Computed values

Within phonons alone in r2SCAN, at 300 K, AcPt₂Be₂C (space group I4/mmm) is found to have an electron λ_mfp (300 K, r2SCAN) of 18.4 nm. Within phonons alone in r2SCAN, at 300 K, Ti₂SiC (space group P6₃/mmc) is found to have an electron λ_mfp (300 K, r2SCAN) of 7.8 nm. ThCr2Si2-type ScCo₂Si₂ was studied in phonons alone in r2SCAN, at 300 K, where its electron λ_mfp (300 K, r2SCAN) equals 11.1 nm. Within phonons alone in r2SCAN, at 300 K, BaRhSn₂Sb (space group I4mm) is found to have an electron λ_mfp (300 K, r2SCAN) of 10.2 nm. Ca₂PdH₄ (space group I4/mmm) was studied in phonons alone in r2SCAN, at 300 K, where its electron λ_mfp (300 K, r2SCAN) equals 15.5 nm. SrIn₂ (space group Imma) was studied in phonons alone in r2SCAN, at 300 K, where its electron λ_mfp (300 K, r2SCAN) equals 9.9 nm. Within phonons alone in r2SCAN, at 300 K, TiTaC₂ (space group R3̄m) is found to have an electron λ_mfp (300 K, r2SCAN) of 6.4 nm. Within phonons alone in r2SCAN, at 300 K, SrCuGe₃ (space group I4mm) is found to have an electron λ_mfp (300 K, r2SCAN) of 12.6 nm. Within phonons alone in r2SCAN, at 300 K, Li₂ZnGa (space group F4̄3m) is found to have an electron λ_mfp (300 K, r2SCAN) of 15.4 nm. cubic Laves phase NaPt₂ was studied in phonons alone in r2SCAN, at 300 K, where its electron λ_mfp (300 K, r2SCAN) equals 13.0 nm. LiCuP (space group P4/nmm) was studied in phonons alone in r2SCAN, at 300 K, where its electron λ_mfp (300 K, r2SCAN) equals 10.5 nm. Within phonons alone in r2SCAN, at 300 K, Zr₂Ag (space group I4/mmm) is found to have an electron λ_mfp (300 K, r2SCAN) of 7.2 nm.